Simulation summary

[r2SCAN meta-GGA] amorphous In-Ga oxide (In:Ga = 1:1), O atom (bonded to 4 In at 2.11 to 2.35 Å), defect-free, quenched sample 7 (remark: such values missed their lab check; a learned potential made the glass): C_Q (e²qQ/h) of ¹⁷O = 1.52 MHz, asymmetry parameter of the nuclear quadrupole interaction = 0.26
[r2SCAN meta-GGA] amorphous Ga-Zn oxide (Ga:Zn = 5:1), Zn atom (bonded to 5 O at 1.95 to 2.11 Å), defect-free, quenched sample 8 (remark: such values missed their lab check; a learned potential made the glass; the sign means little, as η is near 1): ⁶⁷Zn NMR quadrupolar coupling parameter C_Q = -12.5 MHz, asymmetry parameter of the nuclear quadrupole interaction = 0.99
[r2SCAN on HSE06 geometries] wurtzite GaN in P63mc, Mo_i, charge +2, spin 1, about Cs symmetry: total spin-up minus spin-down population of the Ga atoms = 0.11 electrons, total spin-up minus spin-down population of the Mo atoms = 1.44 electrons, total spin-up minus spin-down population of the N atoms = 0.44 electrons
[harmonic transition-state theory on RPBE//rev-vdW-DF2] reaction Rh(EtCp)(chd)* → Rh(EtCp)* + chd* on Rh(100), chd: 1,3-cyclohexadiene (remark: the path may rise further; only an estimate, as no saddle converged): log10 of the reverse reaction rate per site in s⁻¹ at unit coverages and 300 °C = -8.5, log10 of the reactive sticking coefficient at 300 °C = -9.0
[PBEsol ΔSCF on r2SCAN geometries] m-HfO2, V_O–Sr_Hf, charge -2, on the O site with 3 Hf at 2.04 to 2.14 Å, atom: Sr with 6 O at 2.28 to 2.56 Å, part of the defect (remark: such values missed their lab check, which had only other elements): Sr 3d core-level binding energy shift relative to substitutional Sr on the Hf site in charge state -2 = 0.11 eV
[PBEsol on r2SCAN geometries] Ni2Al3 in P-3m1, iridium diffusion via vacancies, on Al's site, paired with a vacancy of Al, rich limits set by the pure elements or spontaneous vacancies, ignoring other compounds (remark: the same calculation in r2SCAN missed its lab check; diffusion in real samples may be far faster): diffusion activation energy at the equilibrium vacancy concentration under Ni-rich conditions = 3.17 eV, diffusion activation energy at the equilibrium vacancy concentration under Al-rich conditions = 4.20 eV
[HSE06 hybrid DFT] CuAu-type InGaAs2, Fe_Ga, an ordered alloy, in its lowest form at each charge (remark: not checked against measurements): lowest principal value of the elastic dipole tensor for q = -1, E_F = E_VBM (positive = expansive) = -0.1 eV, P_2 (principal elastic dipole components ordered P_1 ≤ P_2 ≤ P_3, positive = expansive), q = -1, E_F = E_VBM = -0.1 eV, elastic dipole tensor, max. principal value (q = -1, E_F at VBM, > 0 for expansion) = 0.9 eV
[PBEsol at r2SCAN's lattice] wurtzite AlN, Sc_Al–B_Al, charge 0, C1 symmetry, local vibrational mode: the 2nd highest of 2, mostly of atoms other than the defect's B, in a phonon gap (remark: its lab check passed, but had no case like this): harmonic frequency = 591 1/cm
[HSE06 on r2SCAN geometries] amorphous gallium-zinc oxide (1:2 Ga:Zn), O atom (bonded to 1 Ga and 2 Zn; to 1 Ga and 3 Zn without the defect; 3.77 Å from the defect) at interstitial H (charge -1; as a hydroxyl; nearest metals Zn at 2.4 Å, Zn at 2.4 Å, Zn at 2.4 Å, Zn at 2.7 Å and Ga at 2.9 Å) (remark: such values missed their lab check; a learned potential made the glass; it may ionize in a larger cell; metals trap two of the electrons, and in HSE06 such forms are almost never as stable as charge +1; includes a lasting rearrangement of the glass): C_Q (e²qQ/h) of ¹⁷O = 3.55 MHz
[optB88-vdW//rev-vdW-DF2] dissociation of adsorbed Ta(CH3)3Cl2 into Ta(CH2)(CH3)2Cl2* and H* on Al-terminated Al3Ta(110) bearing 5.0 C2H5 per nm², 1.4 nm² cell (remark: the same calculation in rev-vdW-DF2 missed its lab check on clean surfaces' barriers; the layer rearranges into a higher form than its reference, and a lower one may exist; a lower path may have been missed): barrier height from the adsorbed reactant to the transition state = 2.13 eV, apparent activation energy relative to the gas-phase reactant = 1.52 eV
[rev-vdW-DF2] MoF6 adsorbed on I-precovered (5.2 nm⁻²) Si-terminated Mo3Si(110), 1.35 nm² cell: net Bader charge of the adsorbate = -1.30 e, ΔΦ_ads = 0.53 eV, highest harmonic wavenumber of the adsorbate = 657 1/cm
[ωB97X-D3(BJ)] gas-phase ligand exchange SiH(N(CH3)2)3 + AlCl3 → SiCl(N(CH3)2)3 + AlHCl2: entropy of activation at 298 K and 1 bar (singlet pathway, from separated reactants) = -190.8 J/(mol K), change in zero-point energy on going from the free reactants to the singlet transition state = 7.9 kJ mol⁻¹
[ωB97M-V/SMD//B3LYP-D4] the aqueous cleavage of the Si-O bond of Si(OSiH3)3-OH (a cluster model of SiO2) by H3PO4 with H3O⁺, 3 further explicit waters, etchant at 1 mol/L, its parts already together, associative path (remark: this method missed its lab check): ΔG‡(25 °C, largest rise from reactants or any earlier minimum) = 67.6 kJ mol⁻¹, log10 of the Eyring rate constant per bond (s⁻¹) at 25 °C and 1 M preassociated etchant = 1.0
[PBEsol on rescaled r2SCAN geometries] TiSi2 in Fddd, argon trapped by the silicon vacancy, Ar next to 5 Ti and 9 Si, including the vacancy's formation, Ar taken from Ar gas, removed Si referred to the pure element (remark: not checked against measurements): heat of solution without zero-point correction = 6.33 eV, solution energy including r2SCAN zero-point energy = 6.37 eV
[optB86b-vdW on r2SCAN geometries] RuTi in Pm-3m, iron diffusion via vacancies, on Ru's site, paired with a vacancy of Ru, rich limits set by the pure elements or spontaneous vacancies, ignoring other compounds (remark: the same calculation in r2SCAN missed its lab check; an upper bound; diffusion in real samples may be far faster): diffusion activation energy at the equilibrium vacancy concentration under Ru-rich conditions = 6.69 eV, diffusion activation energy at the equilibrium vacancy concentration under Ti-rich conditions = 5.16 eV
[r2SCAN meta-GGA] Mg at the coincidence interface of Cu(111) with C-terminated 3C-SiC(-1-1-1), substituting for Cu 0.7 Å from the interface plane, one solute atom per 0.72 nm², matched at 13:9 surface cells, rotated by 13.9°, SiC strained by -1.4% and -1.4% (remark: not checked against measurements; an idealized interface, with no sites tried inside the SiC): E_seg vs. substitutional solute in bulk Cu (E_seg < 0: segregation favored) = -0.69 eV
[r2SCAN meta-GGA] hexagonal La2O3 in P-3m1, Ge on La's site, net spin 1 μB at charge 0 and 0 μB at charge -1, in a metastable form at charge 0 (remark: one charge is never the lowest (negative U); the host also self-traps holes; such barriers missed their lab check, and real ones can be far lower): Marcus barrier height for hole trapping at the defect with charge -1 = 0.07 eV
[PBE0-D3(BJ)/SMD//B3LYP-D4] reaction in which H2O2 in water oxidizes the gallium–arsenic bond of the GaAs model cluster Ga(OH)2(H2O)-AsH2, 3 further explicit waters, etchant at 1 mol/L, multistep oxidation (remark: this method missed its lab check; includes the metal's uptake of water; the metal may hold too few waters): Gibbs energy of the first transition state relative to the separated reactants (Ga-O forms, Ga-O breaks and 3 H transfers, 25 °C) = 32.1 kJ/mol, free energy at 25 °C of the intermediate with the bond unbroken and a new non-aqua ligand on the metal centre, relative to the isolated reactants = -4.1 kJ mol⁻¹, Gibbs energy of the second transition state relative to the separated reactants (Ga-O forms, As-O forms, Ga-As breaks and O-O breaks, 25 °C) = 90.2 kJ/mol
[r2SCAN+rVV10] α-cristobalite SiO2(101) with 4.9 single silanols per nm², band of the symmetric N-C stretch of CH3 bonded to N (3 modes per cell) at the reacting site after the step Zn-O-H* + Hf(NMe2)4 → Zn-O-Hf(NMe2)3* + HNMe2 (earlier: ZnMe2 binds at O-H and loses Me as CH4, then H2O replaces the grafted group's Me with OH, releasing CH4), 1.6 nm² cell (remark: not checked against measurements; the product may have lower forms): IR intensity per cell with the field normal to the surface = 35 km/mol
[HSE06 on r2SCAN geometries] amorphous indium-gallium oxide (3:1 In:Ga), In atom (bonded to 4 O at 2.00 to 2.22 Å), defect-free, quenched sample 7 (remark: such values missed their lab check, which had only other elements; a learned potential made the glass): ¹¹⁵In NMR quadrupolar coupling parameter C_Q = -443 MHz
[r2SCAN-D4/SMD//B3LYP-D4] aqueous-phase scission of the silicon–oxygen bond in Si(OSiH3)2(OH)-OH (a molecular model for SiO2) by the H2F3⁻ ion, 3 further explicit waters, etchant at 1 mol/L, associative path (remark: this method missed its lab check; the change with temperature is unreliable): log10 k (Eyring, per bond, k in s⁻¹, 80 °C, 1 M etchant) = 4.4
[PBEsol on r2SCAN geometries] an extra Ir atom in amorphous silicon oxycarbide with 9% C and no H, charge +1, Fermi level at mid-gap, mean over cells' lowest sites (remark: not checked against measurements; the glass is a bond-switching model): solution energy referenced to bulk Ir = 3.75 eV, solution energy referenced to the isolated Ir atom = -4.62 eV
[r2SCAN+rVV10] ZrO2:Zn (Pca2₁, 3.12% cation-site substitution, 1.56% of O sites vacant for charge balance), clamped to the polar phase's (001) plane at +2% biaxial strain, in its own lowest orientation, one quasi-random Zr31ZnO63 cell: cell volume per cation = 34.64 Å3, σ_in-plane, mean (+ tensile, − compressive) = 5.5 GPa
[GGA-PBEsol] β-Si3N4(0001) with 6.0 NH2 and 6.0 NH per nm², band of the symmetric N-H stretch of weakly hydrogen-bonded NH2 bonded to Hf and Si (one mode per cell) at the reacting site after the step N-H* + Hf(NMe2)4 → N-Hf(NMe2)3* + HNMe2, 1.5 nm² cell (remark: not checked against measurements; the product may have lower forms): IR intensity per cell with the field normal to the surface = 0.0 km/mol